With MACE-MPA-0+D3(BJ) (machine-learned potential), we obtain for MgCd3O4 (space group P-43m) (+0.75% uniaxial strain along [110]) (remark: without LO-TO splitting) a highest-frequency Γ mode without LO–TO splitting of 495 cm-1.
Calculations on Pb3Sn2CdTe6 (space group C2/m) with PBEsol yield a cell volume per atom of 31.5 A^3/atom.
Calculations on HfNbTa2Ge2 (space group Cmcm) with rev-vdW-DF2 yield a DOS within ~0.4 eV of EF of 0.482 states/eV per atom.
With PBEsol, we obtain for Fe5Ni (space group P4/mmm) (+3% uniaxial strain along [001], other dimensions held) (remark: not the ground state) a total magnetic moment per atom of 2.07 Bohr magnetons per atom.
Calculations on Ba2LiAuO4 (space group P4/mmm) with SevenNet-l3i5 (machine-learned potential) yield an isotropic shear modulus μ (Hill approximation) of 35.72 GPa, an E_VRH of 91.52 GPa, a Poisson's ratio νH in the Hill approximation of 0.281, a speed of sound (longitudinal, polycrystalline) of 4.172 km/s, a speed of sound (shear waves, polycrystal) of 2.302 km/s and a θD^el of 298.7 K.
With r2SCAN+D3(BJ), we obtain for Li2TeIBr5 (space group Cm) a computed band-gap energy of 2.21 eV.
With PET-MAD-S 1.6+D3(BJ) (machine-learned potential), we obtain for Cd5ZnS4Te2 (space group Cm) an isotropic shear modulus μ (Hill approximation) of 15.97 GPa, an E_VRH of 43.69 GPa, a maximum phonon frequency at Γ (simulation cell) of 303.6 cm-1, a Poisson's ratio νH in the Hill approximation of 0.368, a speed of sound (longitudinal, polycrystalline) of 3.830 km/s and a speed of sound (shear waves, polycrystal) of 1.751 km/s.
Calculations on HfZrMn4 (space group F-43m) (+1% uniaxial strain along [110], other dimensions held) with AM05 yield a computed band-gap energy of 0.00 eV.